## an extra Sb atom in hydrogenated amorphous silicon nitride (SiN:H) with 20% H, charge -1, Fermi level at mid-gap, mean over cells' lowest sites
DD-PBE0 on r2SCAN geometries results
remark: not checked against measurements; the glass is a bond-switching model; the guest binds to a flaw of the glass in some cells
incorporation energy relative to an isolated Sb atom: -0.42 eV

## WSi2 (I4/mmm, #139), Mo replacing W (Mo_{W}), chemical potentials bounded by the elemental phases or spontaneous vacancy formation, competing compounds not considered
r²SCAN results
remark: not checked against measurements; may not be converged with the cell's size
Mo impurity formation energy in the W-rich limit, referenced to bulk Mo: -0.49 eV
Mo impurity formation energy in the Si-rich limit, referenced to bulk Mo: -1.42 eV

## an extra Si atom in amorphous Ta36Si14N50, relaxed from the largest voids, mean over sites
PBEsol on r2SCAN geometries results
remark: not checked against measurements; a learned potential made the glass; the glass settled further at some sites
solution energy relative to bulk Si: 0.23 eV

## Al3Ti (I4/mmm, #139), O bound to the Al vacancy, lowest in energy of the symmetry-distinct Al sites, O coordination: 2 Al + 2 Ti, incl. vacancy formation, reference states: gaseous O2 for O, pure element for the removed Al
PBEsol on rescaled r2SCAN geometries results
remark: not checked against measurements
E_sol (no ZPE): -1.07 eV
solution energy with zero-point vibrational energy (ZPVE) evaluated at the r2SCAN level: -1.05 eV

## NbAl3 (I4/mmm), H trapped at a vacancy of Nb, H next to 4 Al, including the vacancy's formation, H taken from H2 gas, removed Nb referred to the pure element
r2SCAN+rVV10 on rescaled r2SCAN geometries results
remark: not checked against measurements
E_sol (no ZPE): 3.09 eV
solution energy with zero-point vibrational energy (ZPVE) evaluated at the r2SCAN level: 3.08 eV

## ScAl3 (Pm-3m, #221), He bound to the Al vacancy, He next to 8 Al and 4 Sc, including the vacancy's formation, He taken from He gas, removed Al referred to the pure element
r2SCAN+rVV10 on rescaled r2SCAN geometries results
remark: not checked against measurements
E_sol (no ZPE): 2.91 eV
solution energy with zero-point vibrational energy (ZPVE) evaluated at the r2SCAN level: 2.97 eV

## TiC (Fm-3m, #225), Ru at an interstitial site (Ru_{i})
r²SCAN results
remark: not checked against measurements
solution energy of Ru relative to bulk Ru: 7.85 eV

## organosilicate glass (SiCOH) with 25% of the bridging O atoms replaced by CH2 (Si32C16O48H32 supercell), one HF molecule, lowest-energy interstitial site of one cell, centre 2.38 Å from the nearest pristine host atom, shortest contact with the host H···O 1.61 Å
PBE0-D3(BJ) on r2SCAN+rVV10 geometries results
remark: not checked against measurements; the glass is a bond-switching model
solution energy E_sol (gas-phase reference, negative = bound): -0.46 eV

## interstitial Bi atom in organosilicate glass (SiCOH) with 25% CH2 bridges, q = +2, E_F = E_g/2 above the VBM, average of the lowest-energy sites of all cells
DD-PBE0 on r2SCAN geometries results
remark: not checked against measurements; the glass is a bond-switching model
incorporation energy relative to an isolated Bi atom: 2.80 eV

## Ir (Fm-3m, #225), P at an interstitial site (P_{i}), energetically favored site, phosphorus surrounded by 6 Ir, supplied by PH3 decomposition giving off H2
PBEsol on rescaled r2SCAN geometries results
remark: not checked against measurements; the small cell strains the interstitial, raising its energy
E_sol (no ZPE): 3.43 eV
solution energy with zero-point vibrational energy (ZPVE) evaluated at the r2SCAN level: 3.29 eV

## added Cu atom in a-WO3, q = +2, E_F = E_g/2 above the VBM, average of the lowest-energy sites of all cells
PBEsol on r2SCAN geometries results
remark: not checked against measurements; a learned potential made the glass; the glass settled further in some cells
solution energy relative to bulk Cu: -1.20 eV
incorporation energy relative to an isolated Cu atom: -5.28 eV

## non-crystalline sp² BN, one HCl molecule, lowest-energy interstitial site of one cell, centre 2.63 Å from the nearest pristine host atom, shortest contact with the host H···N 1.47 Å
r2SCAN on r2SCAN+rVV10 geometries results
remark: not checked against measurements; the glass is a bond-switching model; for the intact gas, which may also react with the glass
solution energy E_sol (gas-phase reference, negative = bound): 0.20 eV

## added Ru atom in a-Zn2SiO4, q = +4, E_F = E_g/2 above the VBM, average of the lowest-energy sites of all cells
r²SCAN results
remark: not checked against measurements; a learned potential made the glass
solution energy relative to bulk Ru: 3.35 eV
incorporation energy relative to an isolated Ru atom: -2.92 eV

## RuSi (Pm-3m), F trapped at a vacancy of Ru, F next to 3 Si and 1 Ru, including the vacancy's formation, F taken from HF with release of H2, removed Ru referred to the pure element
RPBE on rescaled r2SCAN geometries results
remark: not checked against measurements
E_sol (no ZPE): 4.51 eV
solution energy with zero-point vibrational energy (ZPVE) evaluated at the r2SCAN level: 4.44 eV

## normal-density amorphous SiO2 generated by bond switching, one He atom, lowest-energy interstitial site of one cell, centre 3.05 Å from the nearest pristine host atom, shortest contact with the host He···O 3.06 Å
r2SCAN+rVV10 results
remark: not checked against measurements; the glass is a bond-switching model
solution energy E_sol (gas-phase reference, negative = bound): -0.04 eV
solution-energy zero-point correction ΔE_ZPE: 0.01 eV

## fluorosilicate glass (SiOF) with 7% F (modelled as Si36F8O68), one H2 molecule, at one cell's lowest site, centred 3.13 Å from the nearest atom of the undisturbed glass, closest contact H to O 2.92 Å
r2SCAN on r2SCAN+rVV10 geometries results
remark: not checked against measurements; the glass is a bond-switching model
solution energy E_sol (gas-phase reference, negative = bound): -0.04 eV